{"formula": "Li4CaZnSn2", "sg": "#166", "xc": "MACE-MPA-0 (machine-learned potential)", "isotropic shear modulus μ (Hill approximation) [GPa]": 10.17, "Young's modulus (Voigt–Reuss–Hill average) [GPa]": 27.14, "elastic stiffness c11 [GPa]": 64.47, "elastic stiffness c12 [GPa]": 10.51, "elastic stiffness c13 [GPa]": 9.92, "elastic stiffness c33 [GPa]": 55.50}
{"formula": "Ni4GeSi3", "sg": "Pm", "xc": "PET-OMat-S (machine-learned potential)", "isotropic shear modulus μ (Hill approximation) [GPa]": 59.24, "Young's modulus (Voigt–Reuss–Hill average) [GPa]": 157.7}
{"formula": "BaCa2F6", "sg": "#164", "xc": "DFT-PBEsol", "isotropic shear modulus μ (Hill approximation) [GPa]": 29.23, "Young's modulus (Voigt–Reuss–Hill average) [GPa]": 77.51, "elastic stiffness c11 [GPa]": 103.5, "elastic stiffness c12 [GPa]": 58.04, "elastic stiffness c13 [GPa]": 56.04}
{"formula": "TaV5N6", "sg": "#187", "xc": "PET-OMat-S (machine-learned potential)", "isotropic shear modulus μ (Hill approximation) [GPa]": 243.9, "Young's modulus (Voigt–Reuss–Hill average) [GPa]": 592.1, "elastic stiffness c11 [GPa]": 665.3, "elastic stiffness c12 [GPa]": 161.6, "elastic stiffness c13 [GPa]": 157.0, "elastic stiffness c33 [GPa]": 835.0}
{"formula": "YGaN2", "sg": "#166", "xc": "PET-MAD-S 1.6 (machine-learned potential)", "isotropic shear modulus μ (Hill approximation) [GPa]": 60.11, "Young's modulus (Voigt–Reuss–Hill average) [GPa]": 162.7, "elastic stiffness c11 [GPa]": 327.2, "elastic stiffness c12 [GPa]": 138.6, "elastic stiffness c13 [GPa]": 94.20, "elastic stiffness c33 [GPa]": 351.1}
{"formula": "In4Ga2P3As3", "sg": "#8", "xc": "PET-OMat-S+D3(BJ) (machine-learned potential)", "isotropic shear modulus μ (Hill approximation) [GPa]": 31.62, "Young's modulus (Voigt–Reuss–Hill average) [GPa]": 81.16, "Poisson's ratio from the Hill-averaged bulk and shear moduli": 0.283, "empirically predicted hardness HV [GPa]": 4.775, "longitudinal acoustic velocity (polycrystalline average) [km s⁻¹]": 4.549, "transverse elastic wave velocity in the polycrystal [km s⁻¹]": 2.502}
{"formula": "CaTe", "sg": "#194", "xc": "DFT-PBEsol", "isotropic shear modulus μ (Hill approximation) [GPa]": 7.47, "Young's modulus (Voigt–Reuss–Hill average) [GPa]": 20.74, "Poisson's ratio from the Hill-averaged bulk and shear moduli": 0.388}
{"formula": "B3 MgSe", "xc": "PET-OMat-S (machine-learned potential)", "isotropic shear modulus μ (Hill approximation) [GPa]": 15.52, "Young's modulus (Voigt–Reuss–Hill average) [GPa]": 41.78, "elastic stiffness c11 [GPa]": 57.52, "elastic stiffness c12 [GPa]": 39.11, "elastic stiffness c44 [GPa]": 22.02, "Poisson's ratio from the Hill-averaged bulk and shear moduli": 0.346}
{"formula": "Li2RuAl", "sg": "#216", "xc": "PET-MAD-S 1.6 (machine-learned potential)", "isotropic shear modulus μ (Hill approximation) [GPa]": 38.42, "Young's modulus (Voigt–Reuss–Hill average) [GPa]": 100.5, "elastic stiffness c11 [GPa]": 111.2, "elastic stiffness c12 [GPa]": 75.64, "elastic stiffness c44 [GPa]": 63.97, "Poisson's ratio from the Hill-averaged bulk and shear moduli": 0.308}
{"formula": "beta-InSe", "sg": "#194", "xc": "PBE+D3(BJ)", "isotropic shear modulus μ (Hill approximation) [GPa]": 13.82, "Young's modulus (Voigt–Reuss–Hill average) [GPa]": 35.32, "elastic stiffness c11 [GPa]": 61.89, "elastic stiffness c12 [GPa]": 20.73, "elastic stiffness c13 [GPa]": 11.92}
{"formula": "FePtNi2", "sg": "#51", "xc": "EAM (force field)", "isotropic shear modulus μ (Hill approximation) [GPa]": 53.76, "Young's modulus (Voigt–Reuss–Hill average) [GPa]": 146.9, "Poisson's ratio from the Hill-averaged bulk and shear moduli": 0.366, "longitudinal acoustic velocity (polycrystalline average) [km s⁻¹]": 4.400, "transverse elastic wave velocity in the polycrystal [km s⁻¹]": 2.024, "elastic Debye temperature θD [K]": 299.5}
{"formula": "In4PAs2Sb", "sg": "#25", "xc": "DFT-PBE", "remark": "doubtful", "isotropic shear modulus μ (Hill approximation) [GPa]": 24.61, "Young's modulus (Voigt–Reuss–Hill average) [GPa]": 62.87, "Poisson's ratio from the Hill-averaged bulk and shear moduli": 0.278, "empirically predicted hardness HV [GPa]": 3.715, "longitudinal acoustic velocity (polycrystalline average) [km s⁻¹]": 3.917, "transverse elastic wave velocity in the polycrystal [km s⁻¹]": 2.174}
{"formula": "WPtTe4", "sg": "#164", "xc": "PET-OMat-S (machine-learned potential)", "remark": "doubtful: it relaxed to a cell whose proportions differ from the given one's by over 8%", "isotropic shear modulus μ (Hill approximation) [GPa]": 8.49, "Young's modulus (Voigt–Reuss–Hill average) [GPa]": 22.29, "elastic stiffness c11 [GPa]": 73.71, "elastic stiffness c12 [GPa]": 36.72, "elastic stiffness c13 [GPa]": 14.39, "elastic stiffness c33 [GPa]": 8.70}
{"formula": "TaNbTe8", "sg": "#89", "xc": "DFT-PBEsol", "isotropic shear modulus μ (Hill approximation) [GPa]": 23.11, "Young's modulus (Voigt–Reuss–Hill average) [GPa]": 57.88, "elastic stiffness c11 [GPa]": 83.07, "elastic stiffness c12 [GPa]": 19.06, "elastic stiffness c13 [GPa]": 11.98, "elastic stiffness c33 [GPa]": 98.40}
{"formula": "Ga3PSb2", "sg": "#44", "case": "at the lattice parameters of Ga3PAs2", "xc": "PET-MAD-S 1.6 (machine-learned potential)", "isotropic shear modulus μ (Hill approximation) [GPa]": 37.03, "Young's modulus (Voigt–Reuss–Hill average) [GPa]": 100.5}
{"formula": "Al8C3Si3", "sg": "C2/m", "xc": "PET-OMat-S (machine-learned potential)", "isotropic shear modulus μ (Hill approximation) [GPa]": 32.67, "Young's modulus (Voigt–Reuss–Hill average) [GPa]": 87.67, "Poisson's ratio from the Hill-averaged bulk and shear moduli": 0.342, "longitudinal acoustic velocity (polycrystalline average) [km s⁻¹]": 7.344, "transverse elastic wave velocity in the polycrystal [km s⁻¹]": 3.600, "elastic Debye temperature θD [K]": 479.5}
{"formula": "RuCo3Si8", "sg": "Cmmm", "xc": "GFN1-xTB (tight binding)", "isotropic shear modulus μ (Hill approximation) [GPa]": 29.76, "Young's modulus (Voigt–Reuss–Hill average) [GPa]": 84.08}
{"formula": "sphalerite-type CdSe", "case": "at the lattice parameters of HgSe", "xc": "DFT-PBE", "isotropic shear modulus μ (Hill approximation) [GPa]": 15.30, "Young's modulus (Voigt–Reuss–Hill average) [GPa]": 40.57, "elastic stiffness c11 [GPa]": 51.23, "elastic stiffness c12 [GPa]": 32.59, "elastic stiffness c44 [GPa]": 21.33, "expt.": "CdSe (F-43m): Young's modulus = 53 GPa (film, on GaSb (211)B substrate, nanoindentation); unstrained CdSe (P63mc): shear modulus = 15.3 GPa"}
{"formula": "Pr2SnAu2", "sg": "#127", "xc": "PET-OMat-S (machine-learned potential)", "isotropic shear modulus μ (Hill approximation) [GPa]": 26.32, "Young's modulus (Voigt–Reuss–Hill average) [GPa]": 69.93, "elastic stiffness c11 [GPa]": 96.12, "elastic stiffness c12 [GPa]": 49.88, "elastic stiffness c13 [GPa]": 55.16, "elastic stiffness c33 [GPa]": 99.14}
{"formula": "MgSnO2", "sg": "#6", "xc": "PBE+D3(BJ)", "isotropic shear modulus μ (Hill approximation) [GPa]": 19.88, "Young's modulus (Voigt–Reuss–Hill average) [GPa]": 50.91, "Poisson's ratio from the Hill-averaged bulk and shear moduli": 0.280, "longitudinal acoustic velocity (polycrystalline average) [km s⁻¹]": 3.899, "transverse elastic wave velocity in the polycrystal [km s⁻¹]": 2.155}
{"formula": "half-Heusler ScNiSb", "sg": "#216", "xc": "MACE-MPA-0 (machine-learned potential)", "isotropic shear modulus μ (Hill approximation) [GPa]": 66.50, "Young's modulus (Voigt–Reuss–Hill average) [GPa]": 168.3, "elastic stiffness c11 [GPa]": 208.5, "elastic stiffness c12 [GPa]": 75.07, "elastic stiffness c44 [GPa]": 66.37, "Poisson's ratio from the Hill-averaged bulk and shear moduli": 0.265}
{"formula": "SiGe", "sg": "#51", "xc": "DFT-r2SCAN", "isotropic shear modulus μ (Hill approximation) [GPa]": 62.97, "Young's modulus (Voigt–Reuss–Hill average) [GPa]": 151.9, "Poisson's ratio from the Hill-averaged bulk and shear moduli": 0.206, "empirically predicted hardness HV [GPa]": 9.508, "longitudinal acoustic velocity (polycrystalline average) [km s⁻¹]": 6.599}
{"formula": "Ta2CrC3", "sg": "Immm", "xc": "SevenNet-0 (machine-learned potential)", "isotropic shear modulus μ (Hill approximation) [GPa]": 117.5, "Young's modulus (Voigt–Reuss–Hill average) [GPa]": 311.3, "Poisson's ratio from the Hill-averaged bulk and shear moduli": 0.325, "longitudinal acoustic velocity (polycrystalline average) [km s⁻¹]": 6.203, "transverse elastic wave velocity in the polycrystal [km s⁻¹]": 3.161, "elastic Debye temperature θD [K]": 480.2}
{"formula": "GaInAsBi", "sg": "#160", "xc": "PET-OMAD-S (machine-learned potential)", "isotropic shear modulus μ (Hill approximation) [GPa]": 20.27, "Young's modulus (Voigt–Reuss–Hill average) [GPa]": 52.95, "elastic stiffness c11 [GPa]": 77.55, "elastic stiffness c12 [GPa]": 32.53, "elastic stiffness c13 [GPa]": 26.24, "elastic stiffness c33 [GPa]": 84.44}